With CCSD(T)//ωB97X-D3(BJ), we obtain for the gas-phase dissociative ionization e⁻ + SiH(NEt2) → SiH⁺ + NEt2 + 2 e⁻ (remark: not checked against measurements) a thermochemical threshold energy at 0 K of 12.00 eV.
With HSE06 hybrid DFT, we obtain for a dangling bond on an N atom bonded to three Ga, near the Si3N4–GaN(1-100) interface (1.0 Å into the GaN from interface 2, total charge 0, reaction: N• + H2 → N-H + H) (remark: one path at one site in one model; a doubtful saddle; no saddle lies above both ends; more than one step, with one saddle converged; not checked against measurements) an energy of the transition state relative to the neutral dangling bond alone and H2 in the gas of 1.06 eV.
Calculations on an O atom (bonded to 2 Ga and 1 Zn at 1.86 to 1.99 Å) in amorphous ternary oxide containing gallium and zinc in a mole ratio of 1 to 1 (quenched structure 2, no defects) with LAK on r2SCAN geometries (remark: such values missed their lab check; a learned potential made the glass) yield a quadrupole coupling C_Q of ¹⁷O of 4.62 MHz.
With rev-vdW-DF2 on r2SCAN+rVV10 geometries, we obtain for single Au atom on freestanding pristine monolayer InSe (remark: not checked against measurements; may not be converged) a barrier to pass through the sheet from its deepest site of 1.43 eV.
With rev-vdW-DF2, we obtain for the reaction Al(hfac)(CH3)2* → Al(hfac)(CH3)* + CH3* on Cu(111) (hfac: hexafluoroacetylacetonate) (remark: this method missed its lab check) an activation barrier from the adsorbed reactant of 0.58 eV and an energy of the transition state relative to the gas-phase reactant of -0.01 eV.
With r2SCAN-D4//ωB97X-D3(BJ), we obtain for the gas-phase dissociative electron attachment e⁻ + WO2(OH)(OtBu) → WO2(OtBu) + OH⁻ (remark: not checked against measurements) a thermochemical threshold energy at 0 K of 3.50 eV.
Calculations on As at the S position in hexagonal CdS with r2SCAN+rVV10 yield a Bader charge of the As atom (defect charge +3) of 0.36 e and a Bader charge of the As atom (defect charge -1) of -0.81 e.
Calculations on the reaction [C5H9O2]* + MoCl5 → Cl* + [C5H9O2]MoCl4 at a full inhibitor layer of pivalic acid (bound by tBuCOOH + OH* → C5H9O2* + H2O; 2.8 per nm²) on amorphous SiO2 with 4.1 OH per nm² (1.45 nm² cell, gas at 10 Pa) with transition-state theory on r2SCAN+rVV10 (remark: not checked against measurements; an unconfirmed saddle; one patch of a glass that a learned potential made; the slab has a lower form; with estimated vibrations) yield a Arrhenius activation energy of the reaction from the adsorbed state (400 °C) of 1.11 eV, a log10 of the prefactor of the reaction from the adsorbed state in s⁻¹ (400 °C) of 13.2, a log10 of the rate constant of the reaction from the adsorbed state in s⁻¹ (400 °C) of 4.9, a log10 of the reverse rate constant in s⁻¹ (400 °C) of 5.7 and a log10 of the reaction probability per collision (400 °C) of -6.2.
Calculations on gas-phase negative ion formation via e⁻ + HCS → CS + H⁻ with PBE0-D3(BJ)//ωB97X-D3(BJ) (remark: not checked against measurements) yield a thermochemical threshold energy at 0 K of 1.79 eV.
Calculations on Mn substitutional at the Mo site of freestanding single-layer 2H-MoTe$_{2}$ with r2SCAN+rVV10 (remark: such values missed their lab check) yield a transition level above valence band (-1/-2) of 1.59 eV, a transition level below conduction band (-1/-2) of -0.42 eV and a transition level relative to the vacuum level (-1/-2) of -3.49 eV.
With HSE06 hybrid DFT, we obtain for the C–C complex (C$_{\mathrm{N}}$–C$_{\mathrm{N}}$) in Si$_{2}$N$_{2}$O in Cmc2$_{1}$ (charge +1, spin 1/2, about C1 symmetry, nucleus: Si with 1 O at 1.59 Å, 1 N at 1.70 Å and 2 C at 1.82 to 1.84 Å, 1.82 Å from the atom with the most spin) (remark: this charge is never the stable one) a net spin on the atom (in its Voronoi cell) of 0.024 electrons, a net s spin on the atom (in its PAW sphere) of -0.002 electrons, a net p spin on the atom (in its PAW sphere) of -0.006 electrons and a net d spin on the atom (in its PAW sphere) of 0.011 electrons.
With r2SCAN meta-GGA, we obtain for an O atom (bonded to 2 Ga and 1 Zn; 1.59 Å from the defect) at interstitial H (charge +1; as a hydroxyl; nearest metals Zn at 2.2 Å, Zn at 2.4 Å, Zn at 2.5 Å, Ga at 2.7 Å and Zn at 2.9 Å) in amorphous ternary oxide containing gallium and zinc in a mole ratio of 2 to 1 (remark: not checked against measurements; a learned potential made the glass; without the cell's charged background, about 0.2 eV higher per unit of positive charge; with the core hole its sign may differ) an initial-state O 1s binding-energy shift (relative to its element's mean in the defect-free film) of -0.11 eV and an initial-state O 1s binding-energy shift (relative to the same atom without the defect) of 0.47 eV.
With r2SCAN meta-GGA, we obtain for polar orthorhombic (Pca21) HfO2 with Pb on 6.25% of the cation sites and compensating vacancies on 3.12% of the O sites (stress-free, one quasi-random Hf30Pb2O62 cell, uniform polarization reversal with oxygen crossing the cation planes, through Pbcm) (remark: the same calculation in r2SCAN+rVV10 missed its lab check; real films switch at far lower fields) an intrinsic coercive field from the path's steepest slope (forward) of 18.0 MV/cm and an intrinsic coercive field from the path's steepest slope (backward) of 18.1 MV/cm.
With r2SCAN+rVV10, we obtain for polar orthorhombic (Pca21) Hf0.5Zr0.5O2 with Ca on 3.12% of the cation sites and compensating vacancies on 1.56% of the O sites ((111) film at +2% biaxial strain, one quasi-random Zr16Hf15CaO63 cell, uniform polarization reversal through the tetragonal structure) (remark: this method missed its lab check; the tetragonal structure is no minimum here, so the path may pass by others; real films switch at far lower fields) an intrinsic coercive field from the path's steepest slope (forward) of 8.4 MV/cm and an intrinsic coercive field from the path's steepest slope (backward) of 5.1 MV/cm.
With HSE06 (relaxed in HSE06), we obtain for H at an interstitial site in amorphous In-Ga-Zn oxide (In:Ga:Zn = 10:1:1 at. ratio) (remark: a learned potential made the glass; not checked against measurements) a standard deviation over sites of the lowest single-hop barrier (charge +1, the proton moves to another O) of 0.25 eV.
Calculations on Ti$_{2}$CdC in P6$_{3}$/mmc (cell and coordinates from the r²SCAN meta-GGA) with r2SCAN meta-GGA yield a ballistic conductance per area (across the (0001) plane) of 0.200 ×10¹⁵ S/m², a ballistic conductance per area (across the (10-10) plane) of 0.644 ×10¹⁵ S/m², a ballistic conductance per area (across the (11-20) plane) of 0.624 ×10¹⁵ S/m² and a ballistic conductance per area (across the (10-11) plane) of 0.635 ×10¹⁵ S/m².